Q: What does transition-state theory with Eckart tunneling on PBE0-D3(BJ)//ωB97X-D3(BJ) give for the gas-phase chlorination of molybdenocene dihydride by TiCl$_{4}$ to Cp2Mo(H)Cl, with TiHCl$_{3}$ as coproduct (remark: not checked against measurements)?
A: The common logarithm of the high-pressure limiting rate coefficient in cm³ molecule⁻¹ s⁻¹ at 100 °C is -26.0, the common logarithm of the high-pressure limiting rate coefficient in cm³ molecule⁻¹ s⁻¹ at 200 °C is -23.8, the common logarithm of the high-pressure limiting rate coefficient in cm³ molecule⁻¹ s⁻¹ at 300 °C is -22.3 and the common logarithm of the high-pressure limiting rate coefficient in cm³ molecule⁻¹ s⁻¹ at 400 °C is -21.3.

Task: estimate the transition-state theory with Eckart tunneling on r2SCAN-D4//ωB97X-D3(BJ) result for the reaction of Ti(NH$_{2}$)I$_{3}$ with NH$_{3}$ to form Ti(NH$_{2}$)$_{2}$I$_{2}$ and HI in the gas phase (remark: the same calculation in ωB97M-V missed its lab check on rates).
Answer: common logarithm of the high-pressure limiting rate coefficient in cm³ molecule⁻¹ s⁻¹ at 100 °C -19.6, common logarithm of the high-pressure limiting rate coefficient in cm³ molecule⁻¹ s⁻¹ at 200 °C -18.3, common logarithm of the high-pressure limiting rate coefficient in cm³ molecule⁻¹ s⁻¹ at 300 °C -17.5 and common logarithm of the high-pressure limiting rate coefficient in cm³ molecule⁻¹ s⁻¹ at 400 °C -16.8

Task: estimate the transition-state theory with Eckart tunneling on ωB97M-V//ωB97X-D3(BJ) result for the gas-phase ligand exchange Ni(dmap)2 + Si2H6 → NiH(dmap) + CH3N(CH3)CH2CH(CH3)OSiH2SiH3 (dmap: 1-dimethylamino-2-propoxide) (remark: not checked against measurements; needs a change of spin, so may be far slower; a path in another spin may be far faster).
Answer: log10 k (k in cm³ molecule⁻¹ s⁻¹, 100 °C, triplet path, high-pressure limit) -17.4, log10 k (k in cm³ molecule⁻¹ s⁻¹, 200 °C, triplet path, high-pressure limit) -15.8, log10 k (k in cm³ molecule⁻¹ s⁻¹, 300 °C, triplet path, high-pressure limit) -15.5 and log10 k (k in cm³ molecule⁻¹ s⁻¹, 400 °C, triplet path, high-pressure limit) -15.4

Task: estimate the transition-state theory with Eckart tunneling on PW6B95-D3(BJ)//ωB97X-D3(BJ) result for the gas-phase formation of WH$_{3}$F$_{3}$ and AlH$_{2}$F from WH$_{2}$F$_{4}$ and AlH$_{3}$ via ligand exchange (remark: not checked against measurements; in ωB97M-V at 300 °C it's limited by collisions, so only an upper bound; part of the path wasn't followed, so the barrier may be higher; overstated, as the saddle lies below the reactants; the pair may be trapped as a complex).
Answer: common logarithm of the high-pressure limiting rate coefficient in cm³ molecule⁻¹ s⁻¹ at 100 °C -9.4, common logarithm of the high-pressure limiting rate coefficient in cm³ molecule⁻¹ s⁻¹ at 200 °C -9.3, common logarithm of the high-pressure limiting rate coefficient in cm³ molecule⁻¹ s⁻¹ at 300 °C -9.3 and common logarithm of the high-pressure limiting rate coefficient in cm³ molecule⁻¹ s⁻¹ at 400 °C -9.4

Task: estimate the transition-state theory with Eckart tunneling on PBE0-D3(BJ)//ωB97X-D3(BJ) result for the protolytic cleavage of a ligand from Rh(CH$_{2}$CHCH$_{2}$)(CO)$_{2}$ by CH$_{3}$C(O)OH yielding Rh(CH$_{3}$C(O)O)(CO)$_{2}$ and CH$_{3}$CHCH$_{2}$ in the gas phase (remark: the same calculation in ωB97M-V missed its lab check on rates; part of the path wasn't followed, so the barrier may be higher).
Answer: common logarithm of the high-pressure limiting rate coefficient in cm³ molecule⁻¹ s⁻¹ at 100 °C -22.4, common logarithm of the high-pressure limiting rate coefficient in cm³ molecule⁻¹ s⁻¹ at 200 °C -21.0, common logarithm of the high-pressure limiting rate coefficient in cm³ molecule⁻¹ s⁻¹ at 300 °C -20.1 and common logarithm of the high-pressure limiting rate coefficient in cm³ molecule⁻¹ s⁻¹ at 400 °C -19.3

Q: What does transition-state theory with Eckart tunneling on PW6B95-D3(BJ)//ωB97X-D3(BJ) give for the gas-phase formation of MoHCl$_{3}$ and GeH$_{3}$Cl from MoCl$_{4}$ and GeH$_{4}$ via ligand exchange (remark: not checked against measurements)?
A: The common logarithm of the high-pressure limiting rate coefficient in cm³ molecule⁻¹ s⁻¹ at 100 °C is -27.4, the common logarithm of the high-pressure limiting rate coefficient in cm³ molecule⁻¹ s⁻¹ at 200 °C is -24.3, the common logarithm of the high-pressure limiting rate coefficient in cm³ molecule⁻¹ s⁻¹ at 300 °C is -22.2 and the common logarithm of the high-pressure limiting rate coefficient in cm³ molecule⁻¹ s⁻¹ at 400 °C is -20.8.

Q: What does transition-state theory with Eckart tunneling on PW6B95-D3(BJ)//ωB97X-D3(BJ) give for the gas-phase ligand exchange Rh(acac)(cod) + SiH(CH3)3 → RhH(cod) + Si(CH3)3(OC(CH3)(CHC(CH3)(O))) (acac: acetylacetonate, cod: 1,5-cyclooctadiene) (remark: not checked against measurements)?
A: The common logarithm of the high-pressure limiting rate coefficient in cm³ molecule⁻¹ s⁻¹ at 100 °C is -28.1, the common logarithm of the high-pressure limiting rate coefficient in cm³ molecule⁻¹ s⁻¹ at 200 °C is -25.5, the common logarithm of the high-pressure limiting rate coefficient in cm³ molecule⁻¹ s⁻¹ at 300 °C is -23.8 and the common logarithm of the high-pressure limiting rate coefficient in cm³ molecule⁻¹ s⁻¹ at 400 °C is -22.6.

Task: estimate the transition-state theory with Eckart tunneling on PBE0-D3(BJ)//ωB97X-D3(BJ) result for the gas-phase oxidative addition Ir(EtCp)(CO) + CH4 → IrH(EtCp)(CH3)(CO) (remark: the same calculation in ωB97M-V missed its lab check on rates; needs a change of spin, so may be far slower; may be far slower at low pressure; a path in another spin may be far faster; strong spin-orbit coupling is left out).
Answer: log10 k (k in cm³ molecule⁻¹ s⁻¹, 100 °C, triplet path, high-pressure limit) -31.6, log10 k (k in cm³ molecule⁻¹ s⁻¹, 200 °C, triplet path, high-pressure limit) -27.6, log10 k (k in cm³ molecule⁻¹ s⁻¹, 300 °C, triplet path, high-pressure limit) -24.9 and log10 k (k in cm³ molecule⁻¹ s⁻¹, 400 °C, triplet path, high-pressure limit) -22.9

Q: What does transition-state theory with Eckart tunneling on r2SCAN-D4//ωB97X-D3(BJ) give for the gas-phase formation of Ni(CH$_{2}$CHCH$_{2}$)Cl and Si(CH$_{2}$CHCH$_{2}$)(CH$_{3}$)$_{3}$ from Ni(CH$_{2}$CHCH$_{2}$)$_{2}$ and SiCl(CH$_{3}$)$_{3}$ via ligand exchange (remark: not checked against measurements)?
A: The common logarithm of the high-pressure limiting rate coefficient in cm³ molecule⁻¹ s⁻¹ at 100 °C is -29.7, the common logarithm of the high-pressure limiting rate coefficient in cm³ molecule⁻¹ s⁻¹ at 200 °C is -26.6, the common logarithm of the high-pressure limiting rate coefficient in cm³ molecule⁻¹ s⁻¹ at 300 °C is -24.6 and the common logarithm of the high-pressure limiting rate coefficient in cm³ molecule⁻¹ s⁻¹ at 400 °C is -23.1.

Q: What does transition-state theory with Eckart tunneling on ωB97M-V//ωB97X-D3(BJ) give for gas-phase oxidative addition of H$_{2}$S at Rh(C$_{2}$H$_{4}$)$_{2}$(acac) to form RhH(C$_{2}$H$_{4}$)$_{2}$(acac)(SH) (acac: acetylacetonate) (remark: this method missed its lab check on rates; may be far slower at low pressure)?
A: The common logarithm of the high-pressure limiting rate coefficient in cm³ molecule⁻¹ s⁻¹ at 100 °C is -22.7, the common logarithm of the high-pressure limiting rate coefficient in cm³ molecule⁻¹ s⁻¹ at 200 °C is -20.6, the common logarithm of the high-pressure limiting rate coefficient in cm³ molecule⁻¹ s⁻¹ at 300 °C is -19.3 and the common logarithm of the high-pressure limiting rate coefficient in cm³ molecule⁻¹ s⁻¹ at 400 °C is -18.2.

Q: What does transition-state theory with Eckart tunneling on ωB97M-V//ωB97X-D3(BJ) give for the gas-phase protonolysis SiI$_{2}$(CH$_{3}$)(N(CH$_{3}$)$_{2}$) + HI → SiI$_{3}$N(CH$_{3}$)$_{2}$ + CH$_{4}$ (remark: this method missed its lab check on rates)?
A: The common logarithm of the high-pressure limiting rate coefficient in cm³ molecule⁻¹ s⁻¹ at 100 °C is -41.0, the common logarithm of the high-pressure limiting rate coefficient in cm³ molecule⁻¹ s⁻¹ at 200 °C is -35.4, the common logarithm of the high-pressure limiting rate coefficient in cm³ molecule⁻¹ s⁻¹ at 300 °C is -31.6 and the common logarithm of the high-pressure limiting rate coefficient in cm³ molecule⁻¹ s⁻¹ at 400 °C is -29.0.

Task: estimate the transition-state theory with Eckart tunneling on PW6B95-D3(BJ)//ωB97X-D3(BJ) result for Hf(N(CH$_{3}$)$_{2}$)4 + CH$_{3}$ → Hf(CH$_{3}$NCH$_{2}$)(N(CH$_{3}$)$_{2}$)3 + CH$_{4}$ in the gas phase (remark: not checked against measurements).
Answer: common logarithm of the high-pressure limiting rate coefficient in cm³ molecule⁻¹ s⁻¹ at 100 °C -15.4, common logarithm of the high-pressure limiting rate coefficient in cm³ molecule⁻¹ s⁻¹ at 200 °C -14.9, common logarithm of the high-pressure limiting rate coefficient in cm³ molecule⁻¹ s⁻¹ at 300 °C -14.5 and common logarithm of the high-pressure limiting rate coefficient in cm³ molecule⁻¹ s⁻¹ at 400 °C -14.2

Q: What does transition-state theory with Eckart tunneling on CCSD(T)//ωB97X-D3(BJ) give for the gas-phase formation of TiCl$_{3}$I and SiH$_{2}$ICH$_{3}$ from Ti(CH$_{3}$)Cl$_{3}$ and SiH$_{2}$I$_{2}$ via ligand exchange (remark: not checked against measurements; its basis overbinds saddles with such heavy atoms, so the barrier is probably too low)?
A: The common logarithm of the high-pressure limiting rate coefficient in cm³ molecule⁻¹ s⁻¹ at 100 °C is -31.0, the common logarithm of the high-pressure limiting rate coefficient in cm³ molecule⁻¹ s⁻¹ at 200 °C is -27.9, the common logarithm of the high-pressure limiting rate coefficient in cm³ molecule⁻¹ s⁻¹ at 300 °C is -25.9 and the common logarithm of the high-pressure limiting rate coefficient in cm³ molecule⁻¹ s⁻¹ at 400 °C is -24.5.

Task: estimate the transition-state theory with Eckart tunneling on PBE0-D3(BJ)//ωB97X-D3(BJ) (ωB97X-V for some structures) result for the reaction of MoH$_{2}$(O)Cl$_{2}$ with H$_{2}$ to form MoH$_{3}$(O)Cl and HCl in the gas phase (remark: the same calculation in ωB97M-V missed its lab check on rates).
Answer: common logarithm of the high-pressure limiting rate coefficient in cm³ molecule⁻¹ s⁻¹ at 100 °C -29.2, common logarithm of the high-pressure limiting rate coefficient in cm³ molecule⁻¹ s⁻¹ at 200 °C -25.6, common logarithm of the high-pressure limiting rate coefficient in cm³ molecule⁻¹ s⁻¹ at 300 °C -23.2 and common logarithm of the high-pressure limiting rate coefficient in cm³ molecule⁻¹ s⁻¹ at 400 °C -21.6

Task: estimate the transition-state theory with Eckart tunneling on PBE0-D3(BJ)//ωB97X-D3(BJ) result for the gas-phase protolysis TaHF4 + H2 → TaH2F3 + HF (remark: the same calculation in ωB97M-V missed its lab check on rates).
Answer: common logarithm of the high-pressure limiting rate coefficient in cm³ molecule⁻¹ s⁻¹ at 100 °C -33.3, common logarithm of the high-pressure limiting rate coefficient in cm³ molecule⁻¹ s⁻¹ at 200 °C -28.7, common logarithm of the high-pressure limiting rate coefficient in cm³ molecule⁻¹ s⁻¹ at 300 °C -25.8 and common logarithm of the high-pressure limiting rate coefficient in cm³ molecule⁻¹ s⁻¹ at 400 °C -23.7

Q: What does transition-state theory with Eckart tunneling on PBE0-D3(BJ)//ωB97X-D3(BJ) give for the gas-phase oxidative-addition reaction [Ir(acac)(CO)$_{2}$] + HBr → [IrH(acac)Br(CO)$_{2}$] (acac: acetylacetonate) (remark: the same calculation in ωB97M-V missed its lab check on rates; may be far slower at low pressure)?
A: The common logarithm of the high-pressure limiting rate coefficient in cm³ molecule⁻¹ s⁻¹ at 100 °C is -19.3, the common logarithm of the high-pressure limiting rate coefficient in cm³ molecule⁻¹ s⁻¹ at 200 °C is -18.0, the common logarithm of the high-pressure limiting rate coefficient in cm³ molecule⁻¹ s⁻¹ at 300 °C is -17.2 and the common logarithm of the high-pressure limiting rate coefficient in cm³ molecule⁻¹ s⁻¹ at 400 °C is -16.6.

Q: What does transition-state theory with Eckart tunneling on r2SCAN-D4//ωB97X-D3(BJ) give for the gas-phase formation of GeH$_{3}$I and SiH$_{3}$I from GeH$_{4}$ and SiH$_{2}$I$_{2}$ via ligand exchange (remark: not checked against measurements)?
A: The common logarithm of the high-pressure limiting rate coefficient in cm³ molecule⁻¹ s⁻¹ at 100 °C is -36.3, the common logarithm of the high-pressure limiting rate coefficient in cm³ molecule⁻¹ s⁻¹ at 200 °C is -31.3, the common logarithm of the high-pressure limiting rate coefficient in cm³ molecule⁻¹ s⁻¹ at 300 °C is -28.0 and the common logarithm of the high-pressure limiting rate coefficient in cm³ molecule⁻¹ s⁻¹ at 400 °C is -25.7.

Q: What does transition-state theory with Eckart tunneling on CCSD(T)//ωB97X-D3(BJ) give for the gas-phase addition reaction of OsO$_{4}$ with GeH$_{4}$ giving OsO$_{2}$(GeH$_{3}$O)(OH) (remark: not checked against measurements; may be far slower at low pressure; its basis overbinds saddles with such heavy atoms, so the barrier is probably too low)?
A: The common logarithm of the high-pressure limiting rate coefficient in cm³ molecule⁻¹ s⁻¹ at 100 °C is -21.7, the common logarithm of the high-pressure limiting rate coefficient in cm³ molecule⁻¹ s⁻¹ at 200 °C is -19.7, the common logarithm of the high-pressure limiting rate coefficient in cm³ molecule⁻¹ s⁻¹ at 300 °C is -18.4 and the common logarithm of the high-pressure limiting rate coefficient in cm³ molecule⁻¹ s⁻¹ at 400 °C is -17.4.

Task: estimate the transition-state theory with Eckart tunneling on PBE0-D3(BJ)//ωB97X-D3(BJ) result for the gas-phase abstraction Ir(acac)3 + H → Ir(CH3C(O)CHC(CH2)O)(acac)2 + H2 (acac: acetylacetonate) (remark: not checked against measurements).
Answer: common logarithm of the high-pressure limiting rate coefficient in cm³ molecule⁻¹ s⁻¹ at 100 °C -12.3, common logarithm of the high-pressure limiting rate coefficient in cm³ molecule⁻¹ s⁻¹ at 200 °C -11.9, common logarithm of the high-pressure limiting rate coefficient in cm³ molecule⁻¹ s⁻¹ at 300 °C -11.6 and common logarithm of the high-pressure limiting rate coefficient in cm³ molecule⁻¹ s⁻¹ at 400 °C -11.3

Q: What does transition-state theory with Eckart tunneling on r2SCAN-D4//ωB97X-D3(BJ) give for the gas-phase formation of WO$_{2}$ClI and SiH$_{2}$ClI from WO$_{2}$Cl$_{2}$ and SiH$_{2}$I$_{2}$ via ligand exchange (remark: not checked against measurements)?
A: The common logarithm of the high-pressure limiting rate coefficient in cm³ molecule⁻¹ s⁻¹ at 100 °C is -28.9, the common logarithm of the high-pressure limiting rate coefficient in cm³ molecule⁻¹ s⁻¹ at 200 °C is -26.0, the common logarithm of the high-pressure limiting rate coefficient in cm³ molecule⁻¹ s⁻¹ at 300 °C is -24.2 and the common logarithm of the high-pressure limiting rate coefficient in cm³ molecule⁻¹ s⁻¹ at 400 °C is -22.8.

Q: What does transition-state theory with Eckart tunneling on ωB97M-V//ωB97X-D3(BJ) give for the gas-phase protolysis Pt(acac)2 + (CH3)3CNH2 → Pt((CH3)3CNH)(acac) + Hacac (Hacac: acetylacetone (enol), acac: acetylacetonate) (remark: this method missed its lab check on rates)?
A: The common logarithm of the high-pressure limiting rate coefficient in cm³ molecule⁻¹ s⁻¹ at 100 °C is -28.9, the common logarithm of the high-pressure limiting rate coefficient in cm³ molecule⁻¹ s⁻¹ at 200 °C is -24.9, the common logarithm of the high-pressure limiting rate coefficient in cm³ molecule⁻¹ s⁻¹ at 300 °C is -23.1 and the common logarithm of the high-pressure limiting rate coefficient in cm³ molecule⁻¹ s⁻¹ at 400 °C is -21.9.

Q: What does transition-state theory with Eckart tunneling on ωB97M-V//ωB97X-D3(BJ) give for the reaction VOCl$_{3}$(g) + SiH$_{2}$Cl$_{2}$(g) → VO(SiHCl$_{2}$)Cl$_{2}$(g) + HCl(g) (remark: not checked against measurements)?
A: The common logarithm of the high-pressure limiting rate coefficient in cm³ molecule⁻¹ s⁻¹ at 100 °C is -36.6, the common logarithm of the high-pressure limiting rate coefficient in cm³ molecule⁻¹ s⁻¹ at 200 °C is -31.9, the common logarithm of the high-pressure limiting rate coefficient in cm³ molecule⁻¹ s⁻¹ at 300 °C is -28.8 and the common logarithm of the high-pressure limiting rate coefficient in cm³ molecule⁻¹ s⁻¹ at 400 °C is -26.6.

Q: What does transition-state theory with Eckart tunneling on r2SCAN-D4//ωB97X-D3(BJ) give for the gas-phase formation of SiH$_{2}$Br$_{2}$ and AlH$_{2}$Br from SiHBr$_{3}$ and AlH$_{3}$ via ligand exchange (remark: not checked against measurements; overstated, as the saddle lies below the reactants)?
A: The common logarithm of the high-pressure limiting rate coefficient in cm³ molecule⁻¹ s⁻¹ at 100 °C is -13.2, the common logarithm of the high-pressure limiting rate coefficient in cm³ molecule⁻¹ s⁻¹ at 200 °C is -13.3, the common logarithm of the high-pressure limiting rate coefficient in cm³ molecule⁻¹ s⁻¹ at 300 °C is -13.3 and the common logarithm of the high-pressure limiting rate coefficient in cm³ molecule⁻¹ s⁻¹ at 400 °C is -13.3.

Q: What does transition-state theory with Eckart tunneling on PW6B95-D3(BJ)//ωB97X-D3(BJ) give for the gas-phase reaction CoCp(CO)2 + SiH(OSiH3)3 → CoH(CO)2 + Si(OSiH3)3(cyclo[CHCHCHCHCH]) (second reactant: a molecular model of a hydride; surface modeled: silica) (remark: not checked against measurements; needs a change of spin, so may be far slower; another path, which needs no crossing of spins, may set the rate)?
A: The log10 k (k in cm³ molecule⁻¹ s⁻¹, 100 °C, triplet path, high-pressure limit) is -34.6, the log10 k (k in cm³ molecule⁻¹ s⁻¹, 200 °C, triplet path, high-pressure limit) is -30.6, the log10 k (k in cm³ molecule⁻¹ s⁻¹, 300 °C, triplet path, high-pressure limit) is -27.9 and the log10 k (k in cm³ molecule⁻¹ s⁻¹, 400 °C, triplet path, high-pressure limit) is -25.9.

Task: estimate the transition-state theory with Eckart tunneling on CCSD(T)//ωB97X-D3(BJ) result for the gas-phase protolysis Ti(OH)F3 + H2O → Ti(OH)2F2 + HF (remark: the same calculation in ωB97M-V missed its lab check on rates; its basis overbinds saddles with such heavy atoms, so the barrier is probably too low).
Answer: common logarithm of the high-pressure limiting rate coefficient in cm³ molecule⁻¹ s⁻¹ at 100 °C -18.7, common logarithm of the high-pressure limiting rate coefficient in cm³ molecule⁻¹ s⁻¹ at 200 °C -17.7, common logarithm of the high-pressure limiting rate coefficient in cm³ molecule⁻¹ s⁻¹ at 300 °C -17.0 and common logarithm of the high-pressure limiting rate coefficient in cm³ molecule⁻¹ s⁻¹ at 400 °C -16.5

Q: What does transition-state theory with Eckart tunneling on PBE0-D3(BJ)//ωB97X-D3(BJ) give for the reaction of WO(CH$_{3}$O)Cl$_{3}$ with CH$_{3}$OH to form WO(CH$_{3}$O)$_{2}$Cl$_{2}$ and HCl in the gas phase (remark: the same calculation in ωB97M-V missed its lab check on rates; overstated, as the saddle lies below the reactants)?
A: The common logarithm of the high-pressure limiting rate coefficient in cm³ molecule⁻¹ s⁻¹ at 100 °C is -13.7, the common logarithm of the high-pressure limiting rate coefficient in cm³ molecule⁻¹ s⁻¹ at 200 °C is -13.9, the common logarithm of the high-pressure limiting rate coefficient in cm³ molecule⁻¹ s⁻¹ at 300 °C is -14.0 and the common logarithm of the high-pressure limiting rate coefficient in cm³ molecule⁻¹ s⁻¹ at 400 °C is -14.0.

Q: What does transition-state theory with Eckart tunneling on PBE0-D3(BJ)//ωB97X-D3(BJ) give for the homogeneous gas reaction IrH(CO)$_{4}$ + O → Ir(CO)$_{4}$ + OH (abstraction by O) (remark: not checked against measurements; overstated, as the saddle lies below the reactants; strong spin-orbit coupling is left out)?
A: The common logarithm of the high-pressure limiting rate coefficient in cm³ molecule⁻¹ s⁻¹ at 100 °C is -10.4, the common logarithm of the high-pressure limiting rate coefficient in cm³ molecule⁻¹ s⁻¹ at 200 °C is -10.6, the common logarithm of the high-pressure limiting rate coefficient in cm³ molecule⁻¹ s⁻¹ at 300 °C is -10.8 and the common logarithm of the high-pressure limiting rate coefficient in cm³ molecule⁻¹ s⁻¹ at 400 °C is -10.9.

Task: estimate the transition-state theory with Eckart tunneling on ωB97M-V//ωB97X-D3(BJ) result for the gas-phase protolysis WOF4 + CH3CH(CH3)OH → WO(CH3CH(CH3)O)F3 + HF (remark: this method missed its lab check on rates; overstated, as the saddle lies below the reactants).
Answer: common logarithm of the high-pressure limiting rate coefficient in cm³ molecule⁻¹ s⁻¹ at 100 °C -14.2, common logarithm of the high-pressure limiting rate coefficient in cm³ molecule⁻¹ s⁻¹ at 200 °C -14.5, common logarithm of the high-pressure limiting rate coefficient in cm³ molecule⁻¹ s⁻¹ at 300 °C -14.6 and common logarithm of the high-pressure limiting rate coefficient in cm³ molecule⁻¹ s⁻¹ at 400 °C -14.6

Q: What does transition-state theory with Eckart tunneling on r2SCAN-D4//ωB97X-D3(BJ) give for the gas-phase ligand exchange NbI5 + BCl3 → NbClI4 + BCl2I (remark: not checked against measurements)?
A: The common logarithm of the high-pressure limiting rate coefficient in cm³ molecule⁻¹ s⁻¹ at 100 °C is -19.4, the common logarithm of the high-pressure limiting rate coefficient in cm³ molecule⁻¹ s⁻¹ at 200 °C is -18.5, the common logarithm of the high-pressure limiting rate coefficient in cm³ molecule⁻¹ s⁻¹ at 300 °C is -17.9 and the common logarithm of the high-pressure limiting rate coefficient in cm³ molecule⁻¹ s⁻¹ at 400 °C is -17.4.

Q: What does transition-state theory with Eckart tunneling on PBE0-D3(BJ)//ωB97X-D3(BJ) give for the reaction of SnCl$_{2}$ with HI to form SnClI and HCl in the gas phase (remark: the same calculation in ωB97M-V missed its lab check on rates; overstated, as the saddle lies below the reactants)?
A: The common logarithm of the high-pressure limiting rate coefficient in cm³ molecule⁻¹ s⁻¹ at 100 °C is -10.0, the common logarithm of the high-pressure limiting rate coefficient in cm³ molecule⁻¹ s⁻¹ at 200 °C is -10.6, the common logarithm of the high-pressure limiting rate coefficient in cm³ molecule⁻¹ s⁻¹ at 300 °C is -10.9 and the common logarithm of the high-pressure limiting rate coefficient in cm³ molecule⁻¹ s⁻¹ at 400 °C is -11.2.

Task: estimate the transition-state theory with Eckart tunneling on PW6B95-D3(BJ)//ωB97X-D3(BJ) result for the gas-phase formation of Pt(CH$_{3}$)Cl(CO)$_{2}$ and Si(CH$_{3}$)$_{4}$ from Pt(CH$_{3}$)$_{2}$(CO)$_{2}$ and SiCl(CH$_{3}$)$_{3}$ via ligand exchange (remark: not checked against measurements).
Answer: common logarithm of the high-pressure limiting rate coefficient in cm³ molecule⁻¹ s⁻¹ at 100 °C -43.7, common logarithm of the high-pressure limiting rate coefficient in cm³ molecule⁻¹ s⁻¹ at 200 °C -37.8, common logarithm of the high-pressure limiting rate coefficient in cm³ molecule⁻¹ s⁻¹ at 300 °C -33.9 and common logarithm of the high-pressure limiting rate coefficient in cm³ molecule⁻¹ s⁻¹ at 400 °C -31.1

Task: estimate the transition-state theory with Eckart tunneling on r2SCAN-D4//ωB97X-D3(BJ) result for the gas-phase ligand exchange InH2Cl + SiH4 → InH3 + SiH3Cl (remark: not checked against measurements).
Answer: common logarithm of the high-pressure limiting rate coefficient in cm³ molecule⁻¹ s⁻¹ at 100 °C -22.6, common logarithm of the high-pressure limiting rate coefficient in cm³ molecule⁻¹ s⁻¹ at 200 °C -20.5, common logarithm of the high-pressure limiting rate coefficient in cm³ molecule⁻¹ s⁻¹ at 300 °C -19.0 and common logarithm of the high-pressure limiting rate coefficient in cm³ molecule⁻¹ s⁻¹ at 400 °C -18.0